DFT results

At the DFT-r2SCAN level, C at the Σ7 (0001) twist grain boundary in hcp Ru (interstitial, 2.26 solute atoms per nm²) (remark: the solute changed the boundary's structure) shows a shortest carbon-ruthenium distance of 2.05 Å, a Bader charge of the C solute of -0.87 e and a normal expansion relative to the clean grain boundary of 0.11 Å.